SG4 run on ordered PtSe0.25S0.75 (No. 121) finished: volume = 18.9 Å³ per atom
HSE06 run on Li2Be2PAs (P4mm) finished: volume = 13.5 Å³ per atom
PBEsol run on Au2Al2S3Se (No. 5) finished: static dielectric constant = 13.6
r²SCAN run on La2Zr2O7 (No. 12) finished: density = 4.739 g/cm³, mean distance to the nearest neighbour = 2.058 Å, lattice constant a = 7.189 Å, lattice constant b = 10.04 Å, lattice constant c = 5.651 Å, β of the conventional cell = 100.5 ° [lab value: La2Zr2O7 (pyrochlore, Fd-3m): density = 6.05 g/cm³ (ceramic, theoretical X-ray density, XRD lattice constant)]
HSE06 run on MoNbAl2 (No. 123), in the unit cell of TiNbAl2 finished: computed band gap = 0.00 eV
r²SCAN run on GaAl3P3Sb (No. 156) finished: formation energy = -0.49 eV per atom
PET-OMat-S (machine-learned potential) run on Ru2Ti2CN (No. 6) finished: formation energy = -0.56 eV per atom
PBEsol run on Ag2PtF6 (No. 148) (remark: without LO-TO splitting) finished: highest zone-center phonon frequency = 555 cm⁻¹